Calculated properties

## KCoFe3O7 in P3, element: Co
PBEsol+U+V (U and V by linear response) results
DFT+U+V bandgap Eg (PBEsol functional): 1.53 eV

## K₄Co₃FeO₈ in P4mm, element: Co
PBEsol+U+V (U and V by linear response) results
DFT+U+V bandgap Eg (PBEsol functional): 2.41 eV

## Fe₇Ge₄O₁₆ in P2/m, element: Fe
PBEsol+U+V (U and V by linear response) results
DFT+U+V bandgap Eg (PBEsol functional): 2.10 eV

## Cs2CrI4 in Cmce, element: Cr
PBEsol+U+V (U and V by linear response) results
DFT+U+V bandgap Eg (PBEsol functional): 1.71 eV